- CdRb₂F₄ (I4/mmm): r2SCAN+rVV10 change of the mean refractive index with pressure 5.69 10⁻³ per GPa, largest stress-optic coefficient 2.72 per TPa, largest acousto-optic figure of merit for longitudinal sound 1.64 10⁻¹⁵ s³/kg, largest Brillouin figure n⁷p²/ρv 38.1 10⁻⁹ m² s/kg
- ordered Ba₀.₅Sr₀.₅TiO₃ (Cm): r2SCAN+rVV10 change of the mean refractive index with pressure 12.07 10⁻³ per GPa, largest stress-optic coefficient 77.6 per TPa, largest acousto-optic figure of merit for longitudinal sound 28.36 10⁻¹⁵ s³/kg, largest Brillouin figure n⁷p²/ρv 1441 10⁻⁹ m² s/kg